Computed values

formula & system & theory & remark & thermodynamically stable charge state for all Fermi levels in the GaN gap [e] \\
\hline
a Si dangling bond (backed by three N) with added CH3 near the interface of Si3N4 on the polar faces of GaN & 1.0 Å into the amorphous Si3N4 from interface 2, the N face, (000-1), of GaN against Si3N4 & HSE06 hybrid DFT & one site in one model; shallow levels aren't counted; a lower structure may be missing & 0.00 \\